Computed values

## IrRhCo₂ [Cm], ε_[010] = -2%, uniaxial
WC results
net magnetic moment: 0.6 μB per atom